Simulation summary

We ran the study of adsorption in HSE06+D4 (starting from r2SCAN's structures) on the (10-14) surface of YNiP in P63/mmc and found that its HSE06-D4 adsorption energy of COOH is -2.90 eV, its HSE06-D4 relative adsorption energy ΔΔE_ads(COOH − HCOO) is 0.75 eV and its HSE06-D4 adsorption energy of HCOO is -3.64 eV.

When the (10-14) surface of NiSmP in P6₃/mmc is calculated with the study of adsorption in HSE06+D4 (starting from r2SCAN's structures), the HSE06-D4 adsorption energy of COOH is -2.72 eV, the HSE06-D4 relative adsorption energy ΔΔE_ads(COOH − HCOO) is 0.75 eV and the HSE06-D4 adsorption energy of HCOO is -3.47 eV.

When the (121) surface of orthorhombic Ni₂BaP₄ is calculated with the study of adsorption in HSE06+D4 (starting from r2SCAN's structures), the HSE06-D4 adsorption energy of COOH is -0.96 eV, the HSE06-D4 relative adsorption energy ΔΔE_ads(COOH − HCOO) is 0.69 eV and the HSE06-D4 adsorption energy of HCOO is -1.65 eV.

We ran the study of adsorption in HSE06+D4 (starting from r2SCAN's structures) on the (0001) surface of InCu₅Ca in R-3m and found that its HSE06-D4 adsorption energy of COOH is -1.97 eV, its HSE06-D4 relative adsorption energy ΔΔE_ads(COOH − HCOO) is 1.02 eV and its HSE06-D4 adsorption energy of HCOO is -2.99 eV.

We ran the study of adsorption in HSE06+D4 (starting from r2SCAN's structures) on the (113) surface of Cu₁₃Ge₂ in P-1 and found that its HSE06-D4 adsorption energy of COOH is -0.56 eV, its HSE06-D4 relative adsorption energy ΔΔE_ads(COOH − HCOO) is 0.93 eV and its HSE06-D4 adsorption energy of HCOO is -1.49 eV.

When the (0001) surface of Cu₉Sc₂Ca in R-3m is calculated with the study of adsorption in HSE06+D4 (starting from r2SCAN's structures), the HSE06-D4 adsorption energy of COOH is -1.73 eV, the HSE06-D4 relative adsorption energy ΔΔE_ads(COOH − HCOO) is 1.08 eV and the HSE06-D4 adsorption energy of HCOO is -2.81 eV.

When the (111) surface of AlZnAu in F-43m is calculated with the study of adsorption in HSE06+D4 (starting from r2SCAN's structures), the HSE06-D4 adsorption energy of COOH is -1.27 eV.

We ran the study of adsorption in HSE06+D4 (starting from r2SCAN's structures) on the (10-14) surface of LaNiP in P63/mmc and found that its HSE06-D4 adsorption energy of COOH is -2.59 eV, its HSE06-D4 relative adsorption energy ΔΔE_ads(COOH − HCOO) is 0.64 eV and its HSE06-D4 adsorption energy of HCOO is -3.23 eV.

We ran the study of adsorption in HSE06+D4 (starting from r2SCAN's structures) on the (130) surface of Ni₇Ca₂P₄ in Pmn2₁ and found that its HSE06-D4 adsorption energy of COOH is -2.24 eV, its HSE06-D4 relative adsorption energy ΔΔE_ads(COOH − HCOO) is 0.46 eV and its HSE06-D4 adsorption energy of HCOO is -2.70 eV.